{"compound": "MgSn3", "space_group": "No. 194", "method": "DFT-r2SCAN", "mean Bader basin volume (Mg) [Å³]": 8.7, "mean Bader basin volume (Sn) [Å³]": 31.1}
{"compound": "CaAl2Se4", "space_group": "No. 66", "method": "r2SCAN+rVV10", "hole mass (along b) [m_e]": 0.43, "hole mass (along c) [m_e]": 0.92, "hole mass (along a) [m_e]": 1.3}
{"compound": "BaSrPd2As2", "space_group": "No. 164", "method": "r2SCAN+rVV10", "remark": "metallic, and in good metals electrons carry most of the heat", "electronic thermal conductivity by Wiedemann Franz at 300 K (r2SCAN) [W/(m K)]": 21, "bulk over shear modulus": 2.32, "longitudinal sound speed [km/s]": 4.11, "transverse sound speed [km/s]": 2.15, "mean sound speed [km/s]": 2.40, "Debye temperature [K]": 246, "minimum lattice thermal conductivity [W/(m K)]": 0.55}
{"compound": "K2ZrAs2S6", "space_group": "No. 147", "method": "r2SCAN+rVV10", "elastic constant (C11) [GPa]": 82.0, "elastic constant (C12) [GPa]": 37.7, "elastic constant (C13) [GPa]": 15.6, "elastic constant (C33) [GPa]": 45.6, "elastic constant (C44) [GPa]": 15.1, "elastic constant (C14) [GPa]": 2.9}
{"compound": "CsBiMgSe3", "space_group": "P21/m", "method": "r2SCAN+rVV10", "volume [Å³ per atom]": 33.7}
{"compound": "Re2PCl13", "space_group": "P21/m", "method": "r2SCAN+rVV10", "mean Bader charge (Re) [e]": 1.73, "mean Bader charge (P) [e]": 2.97, "mean Bader charge (Cl) [e]": -0.50}
{"compound": "Pt2HfSi", "space_group": "No. 63", "method": "DFT-r2SCAN", "computed band gap [eV]": 0.00}
{"compound": "Sr2BeGe2O7", "space_group": "No. 113", "method": "DFT-HSE06", "computed least direct gap [eV]": 5.76, "computed band gap with spin-orbit coupling [eV]": 5.59}
{"compound": "MgSnO3", "space_group": "R3c", "method": "DFT-r2SCAN", "distance to the next valence band [eV]": 0.00}
{"compound": "Sc6Mg2C", "space_group": "No. 225", "method": "DFT-r2SCAN", "wavelength (dip in reflectance) [nm]": 520, "reflectance (dip in reflectance) [%]": 39}
{"compound": "Cs2CePu2Se6", "space_group": "No. 12", "method": "r2SCAN+rVV10", "formation energy [eV per atom]": -1.83}
{"compound": "C4H14Cl2N2OV", "space_group": "No. 15", "method": "r2SCAN+rVV10", "electron effective mass [electron masses]": 24.00}